Relaxed structures from a DFT study of interstitial Na at the Te core of the 30° Shockley partial in CdTe (F-43m)

They can include metastable forms and reference structures, such as a clean host or a free molecule. Learned potentials proposed many of the starting structures, and made any amorphous part.

The defect in the dipole's cell (Cd288NaTe288, charge +1), relaxed in r2SCAN:
577
Lattice="24.8616 -22.7179 1.0841 23.4425 22.7179 -1.3517 0 0 18.5481" pbc="T T T"
Cd 33.173 11.857 -0.659
Cd 17.087 11.756 -0.553
Te 17.122 14.616 -0.55
Te 19.806 7.063 -0.488
Te 27.88 7.082 -0.456
Cd 30.536 8.054 -0.528
Te 22.473 10.843 -0.487
Te 30.513 10.879 -0.548
Cd 25.15 11.796 -0.486
Te 25.171 14.635 -0.46
Cd 19.815 15.548 -0.47
Cd 27.848 15.604 -0.5
Cd 27.952 4.252 -0.36
Cd 22.486 8.001 -0.447
Te 19.88 18.399 -0.387
Te 27.901 18.438 -0.418
Cd 22.575 19.364 -0.366
Te 30.876 -0.508 -0.129
Cd 25.523 0.465 -0.142
Cd 33.487 0.514 -0.128
Te 20.36 -4.266 0.147
Te 28.425 -4.266 0.071
Cd 23.022 -3.322 0.068
Cd 31.102 -3.347 0.109
Cd 17.603 0.517 0.093
Te 36.621 -4.213 0.204
Cd 36.598 -7.099 0.32
Te 17.773 -8.055 0.365
Cd 15.079 -3.376 0.515
Te 15.064 -0.596 0.507
Cd 12.408 -7.115 0.638
Cd 39.33 -3.391 0.609
Te 9.729 -8.044 0.746
Te 12.41 -4.308 0.746
Cd 7.139 -3.3 0.862
Te 39.592 -0.512 0.912
Te 47.585 -0.509 0.861
Cd 44.939 0.458 0.921
Te 7.26 -0.466 0.964
Cd 12.498 0.396 1.141
Cd 4.618 0.497 1.078
Te 4.878 3.328 1.322
Cd 39.951 4.37 1.326
Cd 7.6 4.246 1.355
Te 7.656 7.097 1.437
Te 39.927 7.172 1.413
Te 13.02 3.225 1.483
Cd 37.234 0.755 1.569
Te 37.249 3.509 1.639
Cd 10.376 7.957 1.577
Cd 34.532 8.12 1.632
Cd 13.061 11.786 1.635
Te 15.735 6.976 1.727
Te 34.526 10.93 1.651
Cd 15.746 4.088 1.792
Te 31.894 7.111 1.788
Cd 18.407 7.951 1.824
Te 18.432 10.811 1.771
Te 26.501 10.861 1.83
Cd 21.113 11.761 1.83
Cd 29.17 11.826 1.777
Te 21.151 14.611 1.848
Te 29.177 14.655 1.812
Te 21.273 3.296 1.935
Cd 31.931 4.291 1.87
Te 23.859 7.079 1.875
Cd 26.528 8.028 1.862
Cd 23.834 15.572 1.862
Te 23.899 18.415 1.944
Cd 26.585 19.394 1.911
Te 29.305 3.291 1.966
Cd 23.937 4.244 1.97
Te 26.873 -0.492 2.191
Te 34.87 -0.505 2.202
Cd 21.598 0.48 2.219
Cd 29.521 0.467 2.173
Te 18.981 -0.499 2.339
Cd 24.394 -18.452 2.443
Te 24.384 -4.26 2.392
Te 32.496 -4.262 2.44
Cd 27.053 -3.325 2.377
Te 21.711 -19.432 2.516
Te 24.468 -15.616 2.529
Cd 27.152 -14.66 2.497
Te 27.174 -11.819 2.524
Cd 29.858 -10.884 2.534
Te 29.851 -8.035 2.494
Cd 24.456 -7.095 2.492
Cd 32.536 -7.123 2.543
Cd 35.187 -3.374 2.486
Cd 19.025 -3.328 2.481
Cd 19.175 -14.631 2.627
Te 35.244 -11.885 2.622
Cd 21.823 -10.865 2.576
Te 21.784 -8.036 2.558
Te 19.147 -11.813 2.675
Te 37.943 -8.058 2.653
Cd 16.444 -7.181 2.724
Cd 40.641 -7.163 2.849
Te 16.433 -4.384 2.758
Cd 13.766 -10.869 2.861
Te 13.755 -8.059 2.936
Te 40.697 -4.296 2.926
Cd 43.411 -3.376 3.016
Cd 11.092 -3.208 3.048
Cd 8.403 -7.083 3.077
Te 8.438 -4.266 3.166
Te 43.59 -0.527 3.229
Cd 40.981 0.506 3.237
Cd 8.646 0.427 3.283
Te 3.279 -0.481 3.388
Cd 0.627 0.473 3.448
Te 11.248 -0.466 3.458
Te 41.18 3.308 3.628
Te 8.925 3.28 3.667
Cd 38.587 8.104 3.746
Cd 11.692 4.038 3.856
Te 11.705 6.951 3.89
Te 35.898 7.207 3.941
Cd 35.853 4.412 3.972
Cd 14.373 7.945 4.026
Te 14.398 10.817 3.962
Cd 33.176 11.864 3.979
Te 17.193 3.214 4.132
Te 19.808 7.049 4.143
Cd 30.54 8.058 4.111
Te 22.475 10.84 4.149
Te 30.516 10.883 4.09
Cd 17.083 11.755 4.082
Te 17.121 14.616 4.086
Cd 27.847 15.607 4.136
Te 33.282 3.318 4.196
Cd 19.845 4.199 4.228
Te 27.884 7.088 4.183
Cd 22.483 7.996 4.188
Cd 25.15 11.796 4.15
Te 25.171 14.635 4.177
Cd 19.813 15.549 4.165
Te 19.88 18.4 4.249
Te 27.898 18.441 4.222
Te 25.306 3.297 4.299
Cd 27.958 4.258 4.278
Cd 22.575 19.366 4.267
Te 14.863 -0.58 4.432
Te 22.917 -0.488 4.547
Te 30.876 -0.507 4.507
Cd 25.559 0.474 4.516
Cd 33.487 0.514 4.508
Cd 17.447 0.359 4.599
Cd 28.401 -18.447 4.723
Te 28.425 -4.264 4.704
Cd 23.044 -3.321 4.718
Cd 31.102 -3.346 4.744
Te 25.708 -19.411 4.754
Cd 20.426 -18.45 4.842
Te 28.482 -15.604 4.811
Cd 31.175 -14.666 4.83
Cd 25.833 -10.877 4.842
Te 25.81 -8.038 4.81
Cd 28.487 -7.108 4.806
Te 20.391 -4.271 4.803
Te 36.621 -4.212 4.84
Te 20.471 -15.623 4.934
Cd 23.15 -14.659 4.853
Te 23.155 -11.825 4.888
Te 31.208 -11.815 4.853
Cd 33.904 -10.9 4.919
Te 33.912 -8.036 4.87
Cd 20.445 -7.095 4.888
Cd 17.813 -10.904 5.017
Te 17.796 -8.09 5.036
Cd 36.598 -7.098 4.956
Cd 15.058 -3.269 5.041
Te 15.122 -11.802 5.164
Cd 39.331 -3.391 5.246
Cd 12.412 -7.078 5.264
Te 12.4 -4.28 5.348
Te 9.737 -8.039 5.381
Cd 7.134 -3.288 5.494
Te 47.589 -0.507 5.492
Te 7.239 -0.454 5.614
Te 39.593 -0.512 5.551
Cd 44.942 0.459 5.555
Cd 4.6 0.499 5.72
Te 4.866 3.331 5.957
Cd 7.579 4.265 5.957
Cd 39.95 4.365 5.964
Te 39.927 7.166 6.05
Te 7.647 7.114 6.065
Cd 37.234 0.751 6.208
Te 13.109 3.174 6.223
Cd 10.361 7.993 6.158
Te 37.248 3.506 6.277
Cd 34.535 8.125 6.269
Te 34.531 10.936 6.287
Cd 13.065 11.791 6.269
Cd 15.764 4.17 6.388
Te 15.758 7.033 6.359
Te 31.897 7.114 6.427
Te 18.441 10.829 6.407
Cd 29.17 11.829 6.413
Te 29.18 14.66 6.447
Cd 31.935 4.294 6.508
Te 23.856 7.075 6.512
Cd 18.438 7.974 6.45
Cd 26.524 8.028 6.499
Te 26.502 10.862 6.468
Cd 21.122 11.771 6.464
Te 21.153 14.619 6.484
Cd 23.836 15.576 6.498
Cd 26.577 19.397 6.545
Te 21.264 3.294 6.564
Te 29.31 3.294 6.605
Cd 23.93 4.237 6.603
Te 23.895 18.418 6.581
Cd 13.601 0.313 6.696
Te 26.896 -0.493 6.844
Te 34.868 -0.505 6.839
Cd 21.526 0.472 6.827
Cd 29.54 0.471 6.819
Te 18.893 -0.499 6.908
Te 24.404 -4.267 7.038
Cd 27.069 -3.327 7.02
Cd 24.393 -18.45 7.077
Cd 27.152 -14.659 7.13
Te 29.849 -8.034 7.13
Cd 24.468 -7.101 7.133
Te 32.494 -4.262 7.077
Cd 35.186 -3.373 7.122
Cd 19.025 -3.32 7.112
Te 21.71 -19.431 7.154
Te 24.467 -15.615 7.167
Te 35.241 -11.859 7.244
Te 27.173 -11.817 7.16
Cd 21.832 -10.874 7.216
Cd 29.858 -10.883 7.166
Te 21.8 -8.047 7.198
Cd 32.535 -7.122 7.178
Cd 19.18 -14.652 7.268
Te 19.162 -11.837 7.321
Te 37.945 -8.054 7.289
Cd 16.428 -7.124 7.337
Te 16.395 -4.314 7.308
Cd 13.772 -10.863 7.493
Cd 40.644 -7.161 7.486
Te 13.756 -8.05 7.56
Te 40.699 -4.294 7.563
Cd 8.407 -7.079 7.703
Cd 43.415 -3.375 7.654
Cd 11.118 -3.277 7.687
Te 8.44 -4.257 7.799
Te 43.596 -0.526 7.865
Cd 40.985 0.506 7.875
Cd 8.568 0.553 7.909
Te 3.264 -0.479 8.03
Te 11.176 -0.469 7.99
Cd 0.614 0.475 8.088
Te 41.182 3.309 8.267
Te 8.933 3.359 8.286
Cd 11.695 4.21 8.436
Cd 38.588 8.104 8.381
Te 11.692 7.068 8.503
Cd 35.854 4.412 8.609
Te 35.899 7.207 8.577
Te 14.405 10.835 8.602
Cd 33.176 11.866 8.613
Cd 14.392 7.965 8.665
Cd 30.539 8.058 8.747
Te 30.517 10.884 8.726
Cd 17.091 11.763 8.721
Te 17.125 14.623 8.724
Te 17.209 3.28 8.755
Te 33.283 3.317 8.835
Te 19.814 7.067 8.783
Te 27.883 7.086 8.819
Cd 22.492 8.005 8.825
Te 22.477 10.847 8.786
Cd 25.154 11.801 8.787
Te 25.172 14.639 8.813
Cd 19.818 15.553 8.805
Cd 27.847 15.611 8.77
Te 25.301 3.295 8.934
Cd 19.88 4.224 8.866
Cd 27.954 4.256 8.914
Te 19.882 18.403 8.888
Te 27.895 18.446 8.856
Cd 22.577 19.366 8.908
Cd 25.534 0.469 9.142
Te 14.928 -0.507 9.183
Te 22.887 -0.49 9.152
Te 30.881 -0.508 9.154
Cd 17.547 0.481 9.205
Cd 33.492 0.514 9.151
Cd 23.045 -3.319 9.347
Te 25.702 -19.41 9.391
Cd 28.393 -18.441 9.357
Te 28.481 -15.6 9.447
Cd 28.491 -7.11 9.447
Te 20.393 -4.281 9.421
Te 28.43 -4.266 9.351
Cd 31.106 -3.347 9.385
Cd 20.428 -18.45 9.484
Cd 23.152 -14.659 9.494
Cd 31.173 -14.66 9.464
Te 23.158 -11.825 9.534
Te 31.207 -11.81 9.488
Cd 25.836 -10.88 9.483
Te 25.814 -8.04 9.456
Te 33.912 -8.032 9.505
Cd 20.45 -7.107 9.516
Te 36.621 -4.21 9.477
Te 20.474 -15.624 9.583
Cd 17.812 -10.902 9.64
Cd 33.902 -10.896 9.552
Te 17.793 -8.086 9.632
Cd 36.599 -7.095 9.592
Cd 15.03 -3.289 9.587
Te 15.123 -11.802 9.797
Cd 12.418 -7.099 9.89
Cd 39.332 -3.389 9.882
Te 9.737 -8.033 10.013
Te 12.402 -4.285 9.999
Cd 7.126 -3.28 10.117
Te 47.591 -0.507 10.136
Te 39.594 -0.511 10.187
Te 7.243 -0.441 10.238
Cd 44.943 0.457 10.196
Cd 12.532 0.399 10.414
Cd 4.594 0.501 10.354
Te 4.859 3.333 10.59
Cd 7.566 4.277 10.595
Cd 39.953 4.371 10.602
Te 7.641 7.123 10.705
Te 39.929 7.173 10.688
Cd 37.238 0.757 10.846
Te 13.006 3.229 10.782
Cd 10.346 8.019 10.81
Te 37.251 3.511 10.915
Cd 34.532 8.121 10.905
Te 34.527 10.933 10.922
Cd 13.065 11.798 10.908
Cd 15.732 4.1 11.024
Te 15.733 6.984 10.997
Te 18.433 10.812 11.045
Cd 29.168 11.825 11.049
Cd 31.931 4.291 11.145
Te 23.856 7.075 11.15
Te 31.894 7.111 11.063
Cd 18.41 7.952 11.089
Cd 26.525 8.026 11.137
Te 26.5 10.86 11.105
Cd 21.115 11.762 11.102
Te 21.152 14.612 11.122
Te 29.172 14.656 11.083
Cd 23.835 15.573 11.136
Te 21.268 3.293 11.205
Te 29.304 3.29 11.241
Cd 23.935 4.239 11.241
Te 23.899 18.416 11.22
Cd 26.583 19.397 11.188
Te 18.908 -0.505 11.509
Te 26.872 -0.494 11.477
Te 34.875 -0.503 11.48
Cd 21.544 0.472 11.452
Cd 29.52 0.466 11.455
Cd 24.394 -18.452 11.717
Te 24.389 -4.262 11.678
Te 32.499 -4.261 11.717
Cd 19.038 -3.332 11.726
Cd 27.059 -3.327 11.658
Te 21.712 -19.433 11.794
Te 24.47 -15.616 11.806
Cd 27.154 -14.66 11.77
Te 27.178 -11.819 11.8
Cd 29.862 -10.884 11.808
Te 21.79 -8.037 11.842
Te 29.854 -8.036 11.77
Cd 24.462 -7.098 11.771
Cd 32.539 -7.121 11.816
Te 16.409 -4.353 11.847
Cd 35.19 -3.373 11.761
Cd 19.177 -14.63 11.908
Te 35.236 -11.838 11.886
Cd 21.827 -10.867 11.856
Te 37.945 -8.048 11.927
Cd 16.436 -7.167 11.944
Te 19.151 -11.812 11.963
Cd 13.769 -10.874 12.126
Cd 40.644 -7.158 12.124
Te 13.755 -8.059 12.191
Te 40.698 -4.292 12.2
Cd 8.398 -7.089 12.337
Cd 43.414 -3.374 12.292
Cd 11.086 -3.31 12.33
Te 8.412 -4.264 12.429
Te 43.593 -0.526 12.504
Cd 40.983 0.508 12.512
Te 11.114 -0.493 12.649
Cd 8.504 0.529 12.585
Te 3.28 -0.479 12.675
Cd 0.626 0.473 12.728
Te 8.898 3.34 12.925
Te 41.182 3.311 12.904
Cd 38.589 8.111 13.019
Cd 11.642 4.205 13.065
Te 11.681 7.063 13.138
Cd 35.854 4.416 13.246
Te 35.9 7.211 13.214
Te 14.403 10.826 13.237
Cd 14.386 7.957 13.298
Cd 33.17 11.852 13.251
Te 17.187 3.244 13.386
Te 19.802 7.052 13.417
Cd 30.535 8.052 13.385
Te 22.472 10.838 13.423
Te 30.51 10.878 13.363
Cd 17.089 11.759 13.357
Cd 25.149 11.795 13.425
Te 17.123 14.619 13.361
Cd 19.816 15.55 13.441
Cd 27.847 15.604 13.412
Te 14.907 -0.661 13.514
Te 33.283 3.319 13.47
Cd 19.86 4.208 13.496
Te 27.879 7.081 13.457
Cd 22.482 7.995 13.461
Te 25.171 14.634 13.452
Te 19.88 18.401 13.524
Te 27.899 18.44 13.498
Cd 22.575 19.366 13.544
Te 25.297 3.29 13.574
Cd 27.951 4.25 13.553
Te 22.859 -0.49 13.799
Te 30.878 -0.51 13.784
Cd 17.487 0.432 13.77
Cd 25.515 0.464 13.783
Cd 33.488 0.515 13.784
Te 25.705 -19.411 14.03
Cd 28.395 -18.443 13.999
Te 28.428 -4.268 13.985
Cd 23.027 -3.323 13.989
Cd 31.105 -3.349 14.022
Cd 20.428 -18.447 14.12
Te 28.481 -15.601 14.088
Cd 23.154 -14.659 14.131
Cd 31.172 -14.662 14.112
Te 31.208 -11.812 14.131
Cd 25.838 -10.88 14.12
Te 25.814 -8.041 14.09
Te 33.912 -8.027 14.147
Cd 28.492 -7.111 14.084
Te 20.36 -4.258 14.07
Te 36.622 -4.209 14.116
Cd 15.013 -3.44 14.115
Te 20.474 -15.62 14.215
Te 23.159 -11.825 14.168
Cd 33.9 -10.889 14.199
Cd 20.439 -7.089 14.158
Cd 36.601 -7.094 14.232
Cd 17.804 -10.867 14.286
Te 17.771 -8.043 14.288
Te 15.122 -11.794 14.436
Cd 12.401 -7.138 14.523
Cd 39.332 -3.388 14.521
Te 9.72 -8.047 14.649
Te 12.38 -4.323 14.626
Cd 7.133 -3.295 14.775
Te 39.593 -0.51 14.824
Te 47.589 -0.508 14.77
Cd 44.942 0.459 14.831
Te 7.24 -0.458 14.923
Cd 12.691 0.442 14.902
Cd 4.594 0.498 15.013
Te 4.858 3.33 15.233
Cd 39.951 4.371 15.238
Cd 7.567 4.264 15.255
Te 7.643 7.112 15.348
Te 39.927 7.173 15.324
Te 13.025 3.25 15.388
Cd 37.234 0.755 15.481
Cd 10.346 8.013 15.456
Cd 34.534 8.125 15.542
Cd 13.067 11.79 15.547
Te 37.249 3.51 15.551
Te 15.738 6.994 15.633
Te 34.529 10.936 15.56
Cd 15.75 4.12 15.661
Te 31.896 7.112 15.7
Cd 18.418 7.954 15.729
Te 18.432 10.813 15.681
Te 26.5 10.859 15.742
Cd 21.114 11.761 15.739
Cd 29.168 11.828 15.688
Te 29.182 14.659 15.722
Te 21.252 3.297 15.843
Cd 31.932 4.292 15.781
Te 23.85 7.071 15.786
Cd 26.52 8.024 15.773
Te 21.15 14.611 15.759
Cd 23.833 15.571 15.773
Cd 26.578 19.391 15.826
Te 29.306 3.29 15.878
Cd 23.928 4.234 15.88
Te 23.895 18.413 15.856
Te 26.876 -0.496 16.104
Te 34.87 -0.504 16.114
Cd 21.525 0.485 16.101
Cd 29.524 0.467 16.086
Te 18.836 -0.465 16.189
Te 24.387 -4.264 16.309
Cd 27.057 -3.33 16.291
Na 15.735 -1.146 16.305
Te 21.713 -19.431 16.43
Cd 24.396 -18.451 16.356
Te 24.47 -15.616 16.443
Cd 27.155 -14.661 16.412
Te 27.177 -11.819 16.439
Cd 29.862 -10.886 16.45
Te 29.853 -8.037 16.409
Cd 24.462 -7.1 16.404
Te 32.497 -4.265 16.355
Cd 35.187 -3.373 16.399
Cd 19 -3.323 16.383
Cd 19.175 -14.632 16.539
Te 35.237 -11.845 16.525
Cd 21.827 -10.867 16.488
Te 21.788 -8.037 16.47
Cd 32.539 -7.126 16.461
Te 19.151 -11.814 16.589
Te 37.946 -8.054 16.565
Cd 16.41 -7.125 16.61
Te 16.328 -4.278 16.568
Cd 13.772 -10.867 16.769
Te 13.743 -8.05 16.838
Cd 40.644 -7.161 16.761
Te 40.699 -4.294 16.837
Cd 43.414 -3.375 16.928
Cd 8.411 -7.082 16.985
Cd 11.14 -3.297 16.998
Te 8.457 -4.257 17.073
Te 43.593 -0.526 17.139
Cd 40.983 0.508 17.149
Te 11.295 -0.473 17.191
Cd 8.645 0.484 17.217
Te 3.263 -0.485 17.315
Cd 0.614 0.474 17.366
Te 41.181 3.311 17.54
Te 8.924 3.314 17.564
Cd 11.659 4.185 17.716
Cd 38.587 8.11 17.656
Te 11.69 7.048 17.774
Cd 35.853 4.414 17.882
Te 35.899 7.21 17.851
Cd 14.39 7.949 17.947
Te 14.403 10.82 17.876
Te 17.195 3.27 18.037
Te 33.283 3.318 18.107
Te 25.298 3.292 18.208
Cd 19.871 4.222 18.153
Te 22.868 -0.488 18.421
Cd 28.4 -18.446 18.646
Te 25.707 -19.411 18.668
Te 28.485 -15.604 18.727
Te 25.81 -8.039 18.725
Cd 28.487 -7.109 18.72
Cd 20.426 -18.446 18.755
Te 20.471 -15.619 18.849
Cd 23.151 -14.657 18.766
Cd 31.18 -14.669 18.757
Te 23.155 -11.823 18.803
Te 31.21 -11.818 18.771
Cd 25.833 -10.879 18.756
Te 33.914 -8.043 18.788
Cd 20.437 -7.095 18.789
Cd 17.804 -10.876 18.911
Cd 33.907 -10.91 18.85
Te 15.121 -11.795 19.076
